{"formula": "Ti₄Si₃Ge", "sg": "P2/m", "xc": "PBE", "lowest zone-centre optic mode frequency (negative when imaginary) [cm-1]": 85.98}
{"formula": "hexagonal zinc monoselenide", "case": "+1% uniaxial strain along [0001]", "xc": "PBEsol", "lowest zone-centre optic mode frequency (negative when imaginary) [cm-1]": 52.33}
{"formula": "MgZnO₂", "sg": "P-3m1", "case": "-1.2% uniaxial strain along [11-20]", "xc": "rigid-ion Morse (force field)", "lowest zone-centre optic mode frequency (negative when imaginary) [cm-1]": 90.17}
{"formula": "B2 CoFe", "case": "-3.6% biaxial strain in the (001) plane", "xc": "MEAM (force field)", "lowest zone-centre optic mode frequency (negative when imaginary) [cm-1]": 279.8}
{"formula": "NbTiAl₁₀", "sg": "P312", "xc": "PET-OMat-S (machine-learned potential)", "lowest zone-centre optic mode frequency (negative when imaginary) [cm-1]": 137.7}
{"formula": "NbSi₇C₈", "sg": "R3m", "xc": "SevenNet-l3i5 (machine-learned potential)", "lowest zone-centre optic mode frequency (negative when imaginary) [cm-1]": 64.69}
{"formula": "CsRbCl2", "sg": "P-3m1", "xc": "PBEsol", "lowest zone-centre optic mode frequency (negative when imaginary) [cm-1]": 47.58, "mean electronic dielectric constant ε_∞": 2.470}
{"formula": "Cs3HBr2", "sg": "P-6m2", "xc": "PBE", "lowest zone-centre optic mode frequency (negative when imaginary) [cm-1]": 16.78}
{"formula": "Fe₄Co₃Pd", "sg": "Im-3m", "xc": "LDA", "lowest zone-centre optic mode frequency (negative when imaginary) [cm-1]": -117.1}
{"formula": "silver subfluoride (Ag2F)", "sg": "P-3m1", "xc": "PBE+SOC", "lowest zone-centre optic mode frequency (negative when imaginary) [cm-1]": 83.67}
{"formula": "tetragonal rutile tin(IV) oxide", "xc": "PBE", "lowest zone-centre optic mode frequency (negative when imaginary) [cm-1]": 110.3}
{"formula": "MgZn₂O₃", "sg": "R3", "case": "at 15 GPa", "xc": "PBEsol", "lowest zone-centre optic mode frequency (negative when imaginary) [cm-1]": 92.79, "mean electronic dielectric constant ε_∞": 3.967, "n_avg (long-wavelength limit, mean over directions)": 1.992}
{"formula": "Ga₂TeSe", "sg": "R3m", "case": "+0.75% uniaxial strain along [1-100]", "xc": "PBE+D3(BJ)", "lowest zone-centre optic mode frequency (negative when imaginary) [cm-1]": 49.28}
{"formula": "cubic vanadium(IV) carbide", "case": "+1.6% biaxial strain in the (001) plane", "xc": "GFN1-xTB (tight binding)", "lowest zone-centre optic mode frequency (negative when imaginary) [cm-1]": 387.5}
{"formula": "Ga₄As₃Sb", "sg": "Amm2", "xc": "PBEsol", "lowest zone-centre optic mode frequency (negative when imaginary) [cm-1]": 47.11}
{"formula": "magnesium diiodide (MgI₂)", "sg": "R-3m", "case": "+3% biaxial strain in the (0001) plane", "xc": "PBEsol+D3(BJ)", "lowest zone-centre optic mode frequency (negative when imaginary) [cm-1]": 69.15}